Simulation summary

ordered GaTe0.5Se0.5 in No. 12; HSE12; mean electron effective mass: 0.30 electron masses
Ba2HgS3 in No. 62, P_S defect (site 3 of 3), 4.17% P substitution; DFT-HSE06 (remark: doubtful); calculated widest gap near the Fermi level: 1.199 eV
Co8Ni3Rh5 in No. 156, Pt_Co defect (site 1 of 8), 12.5% Pt substitution; LDA (VWN); density of states within about 0.4 eV of the Fermi level: 1.258 states/eV per atom; spin polarisation near the Fermi level: -22.06 %; net spin moment of the cell: 15.33 μB; largest spin moment on one atom: 1.808 μB
Au2Pd5Zn2(010) slab in No. 12, 7.9 Å thick layer; SG4 (remark: doubtful: it includes the strain energy of another functional's geometry); surface energy: 1.65 J/m²
N2PSnZr4(11-20) slab in No. 187, 5.0 Å thick layer; DFT-HSE06 (remark: doubtful: it includes the strain energy of another functional's geometry); surface energy: 1.70 J/m²
AgAu2In6Ni3Pd3 in No. 146; DFT-HSE06; density of states within about 0.4 eV of the Fermi level: 0.364 states/eV per atom; energy of mixing from PdNiAuIn2 and PdNiAgIn2 in the P3m1 structure: 1.023 meV/atom
AgAu2Sr5 in No. 69, Ni_Au defect, 1 of 8 replaced; DFT-HSE06; substitution energy: 1.77 eV
GePtS(100) slab in No. 29, 5.9 Å thick layer; N12-SX; electron affinity: 4.28 eV
VCoAs in Pnma, (001) surface, 3.4 Å film; PBEsol+DMFT; largest lasting moment of a d shell in the paramagnet: 0.681 μB; largest instantaneous moment of a d shell: 2.025 μB; mass enhancement of the quasiparticles: 1.723
Ag7Pd2(0001) slab in No. 162, 20.8 Å thick layer; DFT-PBEsol; work function: 4.61 eV
C4Nb4Ti(001) slab in No. 87, 6.7 Å thick layer; DFT-HSE06; work function: 3.43 eV
Ba2In2O5 in C2/m, (001) surface, 17.8 Å film; DFT-PBEsol; electron affinity: 3.91 eV
CdK2S4Sn(100) slab in No. 82, 7.2 Å thick layer; DFT (LDA); ionization potential: 5.50 eV
Bi2Cs5Cu(10-10) slab in No. 166, 9.3 Å thick layer; DFT-r2SCAN; calculated band gap: 0.00 eV
Cu4LaPd8 in No. 12, Au_Pd defect (12-fold site), 1 of 16 replaced; DFT-HSE06; density of states within about 0.4 eV of the Fermi level: 0.277 states/eV per atom
rocksalt CNb in No. 225, Ba_Nb defect, 1 of 16 replaced; DFT (LDA) (remark: doubtful: it includes the strain energy of another functional's geometry); substitution energy: 8.49 eV
PtS in No. 84, Ta_Pt defect (site 1 of 3), 1 of 16 replaced; r2SCAN+SOC (remark: doubtful: it includes the strain energy of another functional's geometry); substitution energy: 0.97 eV
Nb4SiZn in No. 124; DFT-PBEsol; bulk modulus: 189 GPa
ZrTeS4, sheet; DFT-PBEsol; ionization potential: 6.02 eV
Mo3S4TaTe4 in No. 6; rVV10; density of states within about 0.4 eV of the Fermi level: 0.328 states/eV per atom
HfSnPtS6 in P312, sheet, 1 layer; r2SCAN+rVV10+SOC; ionization potential: 6.80 eV
AgCuIn8Ni2 in No. 89; BEEF-vdW (remark: doubtful: it includes the strain energy of another functional's geometry); formation energy: -0.02 eV per atom
AlAsGa2In3N5 in No. 8; BLYP (remark: doubtful: it includes the strain energy of another functional's geometry); energy of mixing from In3Ga3N5As and In3Al3N5As in the Cm structure: -3.500 meV/atom
CI2Y2 in No. 166, two-dimensional crystal, 2 layers thick; rSCAN; mean electron effective mass: 0.35 electron masses